Calculated properties

gas-phase dissociation Ge(allyl)2 → Ge(allyl) + allyl by CCSD(T)//ωB97X-D3(BJ) (remark: not checked against measurements) -> bond dissociation energy at 0 K 2.11 eV
amorphous HfO2 surface with OH at an areal density of 6.7 nm⁻², surface Hf atom (bonded to 6 O, and to I of the adsorbate; 3.2 Å below the adsorbate-free surface's top heavy atom) beside reacted SiI4 (split into I3Si (on O) and I (on Hf)), adsorbed at an areal density of 0.84/nm² by PBEsol ΔSCF on r2SCAN+rVV10 geometries (remark: its lab check passed, but had no case like this; one small patch, and a learned potential made the glass; other products may be lower; less sure for a transition metal in a compound) -> core-level Hf 4f7/2 binding-energy shift (relative to the substrate's own line) 0.28 eV
wurtzite BeO [P63mc], F on O's site, net spin 0 μB at charge +1 and 1 μB at charge 0 by HISS (remark: one charge is never the lowest (negative U); such values missed their lab check) -> vertical photoionization energy (electron release from charge 0) 4.68 eV, vertical emission energy if radiative (hole capture at charge 0) 6.16 eV
monoclinic HfO2(001) on amorphous SiO2, O atom (bonded to 4 Hf at 2.11 to 2.19 Å; 3.1 Å from the defect's centre; 2.7 Å into the monoclinic HfO2 from the interface) at an O vacancy (charge -2; 3.5 Å into the monoclinic HfO2 from the interface) in a stack by r2SCAN ΔSCF on HSE06 geometries (remark: atoms' shifts narrowly missed their lab check; one small model of the interface) -> core-level O 1s binding-energy shift (relative to the same atom without the defect) -0.65 eV